Simulation summary

- trigonal Rb$_3$YbV$_2$O$_8$ (space group P-3m1, no. 164): r²SCAN magnetic moment per atom 0.07 μB/atom
- monoclinic ScHfCoSi$_2$ (space group C2/m, no. 12): r²SCAN magnetic moment per atom 0.11 μB/atom
- monoclinic RbUBr$_4$ (space group C2/c, no. 15): r²SCAN+U magnetic moment per atom 0.50 μB/atom
- PdSbO4 (space group Pnc2): r²SCAN magnetic moment per atom 0.00 μB/atom
- monoclinic copper pyrovanadate (space group C2/c, no. 15): r²SCAN magnetic moment per atom 0.00 μB/atom
- orthorhombic LiCrSnS$_4$ (space group Imma, no. 74): r²SCAN magnetic moment per atom 0.00 μB/atom
- Sc3MnAl3Sn2 (space group P-62m): r²SCAN magnetic moment per atom 0.00 μB/atom
- monoclinic EuSnI$_4$ (space group P2/m, no. 10): r²SCAN+rVV10 magnetic moment per atom 1.17 μB/atom
- tetragonal VMn$_5$Ga$_2$ (space group I4/mmm, no. 139): r²SCAN magnetic moment per atom 1.00 μB/atom
- cubic Ta$_4$Co$_2$N (space group Fd-3m, no. 227): r²SCAN magnetic moment per atom 0.43 μB/atom
- GaOsO4 (space group I41md): r²SCAN magnetic moment per atom 0.00 μB/atom
- orthorhombic Ta$_3$MnRu$_2$ (space group Cmmm, no. 65): r²SCAN magnetic moment per atom 0.13 μB/atom